Calculated properties

[HSEsol] orthorhombic FeNi₅ (010) surface (Cmmm), film 5.2 angstroms in thickness: net magnetic moment μ = 1.26 Bohr magnetons per atom
[DFT-r2SCAN] tetragonal In₉Mg₂Sr (P4/mmm), neutral Cᵢ, 24 atoms per supercell: electronic density of states near the Fermi level (within about 0.4 eV) = 0.390 states/eV per atom
[DFT-HSE06] tetragonal N₅Nb₂Ti₂Zr (I4mm): electronic density of states near the Fermi level (within about 0.2 eV) = 0.331 states/eV per atom
[DFT (LDA)] monoclinic As₂Ba₅ (C2/c) (remark: doubtful: it includes the strain energy of another functional's geometry): E_f = -0.76 eV per atom
[AM05] monoclinic Bi₄O₁₀SiSn (Cm) (remark: doubtful: it includes the strain energy of another functional's geometry): E_f = -1.47 eV per atom
[DFT-HSE06] orthorhombic Cd₃PbSSeTe₂ (Fmmm): theoretical band-gap energy = 0.00 eV
[vdW-DF2] cubic Mn₂SbTi (110) surface (Fm3̄m), film 8.5 angstroms in thickness (remark: doubtful): electronic density of states near the Fermi level (within about 0.2 eV) = 0.744 states/eV per atom, spin polarisation near the Fermi level = -37.90 %, maximum site-projected spin moment = 2.219 μ_B
[WC] triclinic Ag₃Cd₂Ge₂LiSe₆Te₂ (P1): theoretical band-gap energy = 0.00 eV